Simulation summary

- monoclinic SrCa(TeO3)2 [P2_1/c]: DFT-r2SCAN magnetization M 0.00 μB per atom
- tetragonal Sr2Ti2O5 [P4/mmm]: DFT-r2SCAN magnetization M 0.04 μB per atom
- CsScSn [P4/nmm]: DFT-r2SCAN magnetization M 0.00 μB per atom
- trigonal KYCu2P2 [P-3m1]: DFT-r2SCAN magnetization M 0.00 μB per atom
- trigonal Pd3P2S8 [P-3m1]: DFT-r2SCAN magnetization M 0.00 μB per atom
- triclinic RbSb(CO3)F2 [P1]: DFT-r2SCAN magnetization M 0.00 μB per atom
- tetragonal MgAgGe [P4/nmm]: DFT-PBEsol magnetization M 0.00 μB per atom
- trigonal CaNb2O6 [P-31m]: DFT-HSE06 magnetization M 0.00 μB per atom
- cubic K2Au [Fm-3m]: DFT-r2SCAN magnetization M 0.23 μB per atom
- monoclinic Li2MgSiS4 [Pc]: DFT-r2SCAN magnetization M 0.00 μB per atom
- orthorhombic ThH2Br2 [Cmcm]: optB86b-vdW magnetization M 0.00 μB per atom
- cubic MnGaH3 [Pm-3m]: DFT-r2SCAN magnetization M 0.78 μB per atom
- rhombohedral MgZnSi2O6 [R-3]: r²SCAN+rVV10 magnetization M 0.00 μB per atom
- NaRu2As2 [I4/mmm]: rev-vdW-DF2 magnetization M 0.00 μB per atom
- orthorhombic K2AgAs [Cmcm]: vdW-DF3-opt2 magnetization M 0.00 μB per atom
- AcC6 [P6/mmm]: DFT-r2SCAN magnetization M 0.00 μB per atom